DFT results

Task: estimate the HSE06 result for an In vacancy near the interface of Al2O3 on In-terminated InP(001) (6.5 Å into the InP from interface 1, the upper cation-terminated (001) face of InP against Al2O3, at a site bonded to 4 P) (remark: one site in one model; this method missed its lab check).
Answer: isotropic P-31 hyperfine coupling of the atom with the largest spin density, charge state -2 304.2 MHz